Z-phase TaCrN [P4/nmm], +1.5% biaxial strain in the (001) plane | MACE-MPA-0 (machine-learned potential) | minimum optical phonon frequency ω_min at the Γ point (imaginary modes negative): 68.14 cm^-1
TiVGe [I4/mmm, No. 139] | DFT (PBEsol) | minimum optical phonon frequency ω_min at the Γ point (imaginary modes negative): 132.5 cm^-1
Pb2CGe [R3m] | PET-OMAD-S (machine-learned potential) | minimum optical phonon frequency ω_min at the Γ point (imaginary modes negative): 31.32 cm^-1
Ce3InN [Pm-3m, No. 221] | MACE-MPA-0 (machine-learned potential) | minimum optical phonon frequency ω_min at the Γ point (imaginary modes negative): 71.72 cm^-1
Lu3ScS3O4 [Amm2, No. 38] | DFT (r2SCAN) | minimum optical phonon frequency ω_min at the Γ point (imaginary modes negative): 73.32 cm^-1 | average electronic part of the relative permittivity: 6.054 | zero-frequency electronic refractive index (directional average): 2.461
CsRbLiInH6 [P3m1, No. 156], (0001)-plane biaxial strain: -1.6% | DFT (r2SCAN) | minimum optical phonon frequency ω_min at the Γ point (imaginary modes negative): 47.07 cm^-1 | average electronic part of the relative permittivity: 3.351 | zero-frequency electronic refractive index (directional average): 1.831 | linear birefringence (e-ray index minus o-ray index): 0.061
SbI3Br2Cl6 [P-1, No. 2] | rVV10 | minimum optical phonon frequency ω_min at the Γ point (imaginary modes negative): 36.21 cm^-1
MoCu3 [Pmmm] | DFT (PBEsol) | minimum optical phonon frequency ω_min at the Γ point (imaginary modes negative): 93.89 cm^-1
rutile SnO2 [P4_2/mnm, No. 136], +1.5% equibiaxial strain in (100), other strain components zero | PBEsol+D3(BJ)-ATM+SOC | minimum optical phonon frequency ω_min at the Γ point (imaginary modes negative): 116.7 cm^-1
PdAu2Zn2 [R-3m, No. 166], at 1.5 gigapascals | DFT (r2SCAN) | minimum optical phonon frequency ω_min at the Γ point (imaginary modes negative): 94.95 cm^-1
BePbZn2S4 [I-42m, No. 121] | DFT (PBEsol) | minimum optical phonon frequency ω_min at the Γ point (imaginary modes negative): 60.08 cm^-1 | average electronic part of the relative permittivity: 7.528 | zero-frequency electronic refractive index (directional average): 2.744 | linear birefringence (e-ray index minus o-ray index): -0.296
CuHf2As3 [P-4m2, No. 115] | hybrid DFT (HSE06) | minimum optical phonon frequency ω_min at the Γ point (imaginary modes negative): 60.42 cm^-1
V5Pd [Cmmm], -1.5% uniaxial strain along [001] | MEAM (force field) (remark: doubtful: it relaxed to a cell whose proportions differ from the given one's by over 8%) | minimum optical phonon frequency ω_min at the Γ point (imaginary modes negative): 140.3 cm^-1
BeCdZn2Se4 [Pmm2, No. 25] | PET-OMat-S (machine-learned potential) | minimum optical phonon frequency ω_min at the Γ point (imaginary modes negative): 46.68 cm^-1 | mean phonon thermal conductivity κph at a temperature of 300 K: 6.976 W/m·K | directionally averaged lattice thermal conductivity at 300 K without isotope scattering: 7.210 W/m·K
V2Sn [I4/mmm, No. 139] | hybrid DFT (HSE06) | minimum optical phonon frequency ω_min at the Γ point (imaginary modes negative): 181.2 cm^-1
MnNi5 [Cmmm], +2.25% shear strain between [100] and [010] | DFT (r2SCAN) | minimum optical phonon frequency ω_min at the Γ point (imaginary modes negative): 187.4 cm^-1